Simulation summary

tetragonal CsAgBr$_{2}$ (P4/nmm, no. 129), (001) face, 10.1 Å thick by GGA-PBEsol → ionization potential (IP) 5.1 eV
tetragonal BaAl$_{2}$S$_{4}$ (barium thioaluminate) (P4/nbm, no. 125), (100) face, 15.3 Å thick by rev-vdW-DF2 → ionization potential (IP) 6.4 eV
K$_{2}$NaScF$_{6}$, (100) slab, thickness of about 12 Å, with substitution of the outermost F by Br by r²SCAN → ionization potential (IP) 7.6 eV
rhombohedral B$_{2}$PSb (R3m, no. 160), (11-20) face, 8.6 Å thick by TM → ionization potential (IP) 5.0 eV